Simulation summary

AuCoS2 (space group R-3m) | PBEsol+U (remark: doubtful: the gap is so narrow that the bands may be inverted) | harmonic average of the effective mass of holes over crystal directions: 0.561 m₀
CaCP2 (space group R-3m) | LDA | harmonic average of the effective mass of holes over crystal directions: 0.172 m₀ | single-crystal elastic constant C11: 38.49 GPa | single-crystal elastic constant C12: 29.97 GPa | single-crystal elastic constant C13: 33.90 GPa | single-crystal elastic constant C33: 80.50 GPa
ZnBa2O3 (space group #62) | LDA | harmonic average of the effective mass of holes over crystal directions: 1.384 m₀
K2RbOCl (space group #127) | v2-sregTM | harmonic average of the effective mass of holes over crystal directions: 1.137 m₀
Li2SiN2 (space group I4/mmm) | r2SCAN | harmonic average of the effective mass of holes over crystal directions: 1.312 m₀
MgPb2S2Se (space group I4/mmm) | r2SCAN | harmonic average of the effective mass of holes over crystal directions: 0.418 m₀
RbKPdCl4 (space group Pmmm) | r2SCAN (remark: doubtful) | harmonic average of the effective mass of holes over crystal directions: 3.050 m₀
Pb5Se4Te (space group #139) | BEEF-vdW | harmonic average of the effective mass of holes over crystal directions: 0.166 m₀
AlGa2P2Sb (space group #119) | PBEsol | harmonic average of the effective mass of holes over crystal directions: 0.163 m₀ | Voigt–Reuss–Hill shear modulus: 40.96 GPa | Hill-averaged Young's modulus: 103.3 GPa | single-crystal elastic constant C11: 137.7 GPa | single-crystal elastic constant C12: 28.47 GPa
AgInSSe (space group #166) | r2SCAN (remark: doubtful) | harmonic average of the effective mass of holes over crystal directions: 0.727 m₀
Sr2CrNbO6 (space group C2/m) | PBEsol (remark: not the ground state; doubtful) | harmonic average of the effective mass of holes over crystal directions: 2.740 m₀
ZnCaO2 (space group #166) | r²SCAN+D4 | harmonic average of the effective mass of holes over crystal directions: 1.314 m₀
LiLuCaS3 (space group #12) | GAM (remark: doubtful) | harmonic average of the effective mass of holes over crystal directions: 0.714 m₀
Ga2Ag2S3Te (space group #5) | EV93 | harmonic average of the effective mass of holes over crystal directions: 0.440 m₀
ZnCs2I3Cl (space group #71) | PBEsol | harmonic average of the effective mass of holes over crystal directions: 3.845 m₀ | Voigt–Reuss–Hill shear modulus: 4.71 GPa | Hill-averaged Young's modulus: 12.73 GPa | Poisson's ratio (Voigt–Reuss–Hill average): 0.351 | longitudinal wave speed cL in a polycrystal: 2.124 km s⁻¹
Y4Al3GaO12 (space group P-1) | r2SCAN (remark: doubtful) | harmonic average of the effective mass of holes over crystal directions: 1.170 m₀